Within r2SCAN+rVV10, a (10-10) slab of Zn2ScO2N (P-3m1, no. 164) is found to have a semilocal IP of 4.18 eV and an electron affinity χ from a semilocal functional of 3.10 eV.

A (001) slab of Tl5GaS4 (thallium gallium sulfide) (P-1, no. 2) was studied in r2SCAN+rVV10, where its semilocal IP equals 4.47 eV and its electron affinity χ from a semilocal functional equals 3.19 eV.

Within DFT-r2SCAN, the (001) surface of InOCl (P4/nmm) is found to have a semilocal IP of 8.47 eV and an electron affinity χ from a semilocal functional of 6.40 eV.

A (100) slab of TlAlSi2As4 (Ima2, no. 46) was studied in r2SCAN+rVV10, where its semilocal IP equals 4.43 eV and its electron affinity χ from a semilocal functional equals 3.39 eV.

Within r2SCAN+rVV10, a (110) slab of MgIn2Te2O10 (P42/mnm, no. 136) is found to have a semilocal IP of 8.59 eV and an electron affinity χ from a semilocal functional of 6.78 eV.

Within DFT-r2SCAN, a (01-12) slab of ScInF6 (scandium indium fluoride) (R-3, no. 148) (against: InP) is found to have a semilocal IP of 11.05 eV and an electron affinity χ from a semilocal functional of 4.14 eV.

A (0001) slab of Sn2Sb2O3F12 (R-3c, no. 167) was studied in r2SCAN+rVV10, where its semilocal IP equals 10.46 eV and its electron affinity χ from a semilocal functional equals 7.46 eV.

Within r2SCAN+rVV10, a (0001) slab of ordered GaSe0.5S0.5 (P-3m1, no. 164) is found to have a semilocal IP of 5.68 eV and an electron affinity χ from a semilocal functional of 3.96 eV.

Within r2SCAN+rVV10, a (101) slab of PbHfF8 (lead hafnium fluoride) (I-4m2, no. 119) is found to have a semilocal IP of 10.79 eV and an electron affinity χ from a semilocal functional of 7.69 eV.

A (0001) slab of AlB2N3 (P-62m, no. 189) was studied in r2SCAN+rVV10, where its semilocal IP equals 5.25 eV and its electron affinity χ from a semilocal functional equals 2.14 eV.

Within r2SCAN+rVV10, the (100) surface of GeO (Pnma) (against: water) is found to have a semilocal IP of 5.00 eV and an electron affinity χ from a semilocal functional of 3.48 eV.

A (10-11) slab of SrBi2O6 (strontium bismuth oxide) (P-31m, no. 162) was studied in r2SCAN+rVV10, where its semilocal IP equals 7.64 eV and its electron affinity χ from a semilocal functional equals 5.87 eV.

Within r2SCAN+rVV10, a (010) slab of Pb3LaO4I (Cmcm, no. 63) is found to have a semilocal IP of 4.54 eV and an electron affinity χ from a semilocal functional of 1.93 eV.

Within r2SCAN+rVV10, a (001) slab of RhOF (Pmmn, no. 59) is found to have a semilocal IP of 7.04 eV and an electron affinity χ from a semilocal functional of 6.49 eV.

Within r2SCAN+rVV10, a (001) slab of As4XeKrO6 (P1, no. 1) is found to have a semilocal IP of 6.38 eV and an electron affinity χ from a semilocal functional of 1.66 eV.

The (001) surface of LaAu3O6 (C2/m) was studied in r2SCAN+rVV10, where its semilocal IP equals 5.85 eV and its electron affinity χ from a semilocal functional equals 4.55 eV.

A (100) slab of Be3Te2Se (Cmc21, no. 36) was studied in DFT-r2SCAN, where its semilocal IP equals 5.53 eV and its electron affinity χ from a semilocal functional equals 2.68 eV.

A (102) slab of defect chalcopyrite ZnAl2Te4 was studied in r2SCAN+rVV10, where its semilocal IP equals 5.65 eV and its electron affinity χ from a semilocal functional equals 3.75 eV.

The (001) surface of SrInS2F (Pmmn) was studied in r2SCAN+rVV10, where its semilocal IP equals 6.39 eV and its electron affinity χ from a semilocal functional equals 5.21 eV.

A (001) slab of Ba2Ca2Bi2O (barium calcium bismuth oxide) (I4/mmm, no. 139) was studied in r2SCAN+rVV10, where its semilocal IP equals 2.83 eV and its electron affinity χ from a semilocal functional equals 2.19 eV.

Within r2SCAN+rVV10, a (01-12) slab of TlInF6 (thallium indium fluoride) (R-3, no. 148) (atoms: as cut) is found to have a semilocal IP of 11.36 eV and an electron affinity χ from a semilocal functional of 8.03 eV.

A (100) slab of TaOBr2 (C2/m, no. 12) was studied in r2SCAN+rVV10, where its semilocal IP equals 5.59 eV and its electron affinity χ from a semilocal functional equals 4.44 eV.

Within r2SCAN+rVV10, a (100) slab of Pb3Mg4TiO12 (lead magnesium titanium oxide) (P1, no. 1) is found to have a semilocal IP of 7.62 eV and an electron affinity χ from a semilocal functional of 5.74 eV.

Within r2SCAN+rVV10, the (001) surface of Mg2GeSe4 (I-4) is found to have a semilocal IP of 6.90 eV and an electron affinity χ from a semilocal functional of 4.70 eV.